Calculated properties

## two-layer PtSSe on SnS₂ heterostructure in the AbC BaC stacking, with S-Pt-Se sequence from the bottom in the top layer, stacking listed bottom to top, anions in uppercase, layers strained to a common in-plane lattice constant
HSE06 on r²SCAN+rVV10 geometries results
remark: not checked against measurements
valence band maximum relative to the vacuum above (at 0.31 of the way from Γ to K): -5.993 eV
share of the valence band maximum on layer 1 from the bottom: 13 %
share of the valence band maximum on layer 2 from the bottom: 87 %
conduction band minimum relative to the vacuum above (at M): -4.331 eV
share of the conduction band minimum on layer 1 from the bottom: 97 %
share of the conduction band minimum on layer 2 from the bottom: 3 %

## MgO(100) slab, bare before O was replaced by 2 Cl at 0.7 per nm², recoil ejection of Cl from the surface, outermost Cl atom with 2 Cl-Mg bonds to the surface, recoil along the outward surface normal, 1.41 nm² cell, 0 K
r²SCAN molecular dynamics results
remark: not checked against measurements; it probably comes clear as an ion, and the cost of making it neutral is counted
threshold recoil energy: 5.19 eV
ratio of the threshold recoil energy to the frozen-atom removal energy: 0.96